Calculations on a Si dangling bond (backed by two Si and one O) (charge +1; 0.9 Å into the Si from the Si/SiO2 interface at the channel's lower face; nearest its centre are Si at 0.0 Å, O at 1.6 Å and Si at 2.3 Å) in a stack of HfO2/nitrided-SiO2 gate stack on Si(001) with PBEsol on HSE06 geometries (remark: atoms' shifts narrowly missed their lab check; one small model of the interface) yield a mean initial-state Si 2p core-electron binding energy shift (ΔCEBE) induced by the defect on 3 atoms lying 3.9 Å from its centre, the lower in value of 2 classes at that radius of 0.32 eV, a defect-induced initial-state Si 2p binding-energy shift averaged over 2 atoms 3.9 Å from the defect center (higher-valued of 2 site types at that distance) of 0.41 eV, a mean initial-state O 1s core-level shift (CLS) in binding energy due to the defect for 2 atoms at 4.1 Å from its centre of 0.34 eV and a defect-induced initial-state O 1s core-level shift for one atom 4.3 Å from the defect center of 0.23 eV. Calculations on BH3* → BH2* + H* on Ru(0001) precovered with 11.8 F/nm² (surface cell area 1.02 nm²) with optB88-vdW//rev-vdW-DF2 (remark: the same calculation in rev-vdW-DF2 missed its lab check on clean surfaces' barriers; the barrier may be too high, as the path starts above the reactants' lowest state) yield an ETS − EIS, with the adsorbed reactant as initial state of 1.11 eV, a reverse reaction barrier with respect to separately adsorbed products of 0.61 eV and a transition-state energy relative to that on the clean surface, both referenced to the gas phase of 2.39 eV. Calculations on the ZrF⁺ + NH2⁻ channel in the electron-impact ion-pair dissociation of gas-phase ZrF(NH2) with PBE0-D3(BJ)//ωB97X-D3(BJ) (remark: not checked against measurements; a ground state's spin is unsure) yield a thermochemical threshold Eth(0 K) of 10.46 eV. With r2SCAN, we obtain for monoclinic (P21/c) Hf0.5Zr0.5O2 with uncompensated vacancies on 1.56% of the O sites (clamped to the polar phase's (001) plane at -2% biaxial strain, in its own lowest orientation, one quasi-random Hf16Zr16O63 cell) (remark: not checked against measurements) a shortest pseudocubic lattice parameter of 4.951 Å, an intermediate pseudocubic lattice parameter of 5.158 Å and a longest edge of the pseudocubic cell of 5.371 Å. Calculations on an O atom (neighbours Ga at 1.85 Å (which has 4 O), Ga at 1.89 Å (4 O), Ga at 1.97 Å (3 O); 3.5 Å from the defect) at an O vacancy holding one H (charge 0; as H on metal; the missing O was bonded to 1 Ga and 3 Zn; nearest metals Ga at 1.6 Å, Zn at 2.0 Å, Zn at 2.1 Å, Zn at 2.8 Å and Ga at 3.2 Å) in amorphous Ga-Zn mixed oxide with a molar Ga-to-Zn ratio of 1:5 with HSE06 on r2SCAN geometries (remark: not checked against measurements; a learned potential made the glass; this form is never the stable one in HSE06) yield an isotropic hyperfine interaction constant of the ¹⁷O nucleus of -53.8 MHz, a principal ¹⁷O hyperfine coupling constant of smallest magnitude of -46.8 MHz, an intermediate-magnitude principal component of the oxygen-17 hyperfine interaction of -47.0 MHz and a principal value of A(¹⁷O) with the largest magnitude of -67.5 MHz. Calculations on interstitial C at the coincidence interface of Si-terminated CoSi2(111) with bcc Ta(110) (solute coverage 1 atom per 1.22 nm², 5:8 coincidence cell, 24.7° rotation, Ta strained 0.5% and -1.5%) with r2SCAN (remark: this method missed its lab check; an idealized interface, with no sites tried inside the Ta; the conductor would break within itself first) yield a change in ideal work of separation per segregant atom, Rice-Wang thermodynamic model, segregant on the CoSi2 fracture surface (negative if embrittling) of 2.25 eV and a W_sep(segregated) − W_sep(clean) per unit area, solute on the CoSi2 fracture surface of 0.29 J/m^2. Calculations on an O atom (neighbours Ga at 1.86 Å (which has 4 O), Ga at 2.02 Å (5 O), In at 2.24 Å (6 O), In at 2.37 Å (5 O); 3.37 Å from the defect) at an O vacancy (charge 0; the missing O was bonded to 2 Ga and 1 Zn; nearest metals Zn at 1.5 Å, Ga at 1.5 Å, Ga at 2.6 Å, In at 3.3 Å and In at 3.8 Å) in InGaZnO4 (amorphous, low density, 5.24 g/cm³) with LAK on r2SCAN geometries (remark: such values missed their lab check; a learned potential made the glass; includes a lasting rearrangement of the glass) yield a NQCC C_Q for ¹⁷O of -2.36 MHz and a η (EFG) of 0.66. Calculations on the product-side complex on the gas-phase ligand-exchange pathway from MoBr4 + AlH3 to MoHBr3 + AlH2Br (in the S = 1 spin state) with ωB97M-V//ωB97X-D3(BJ) (remark: not checked against measurements) yield a ΔH(298 K) relative to separated reactants of -160.3 kJ mol⁻¹.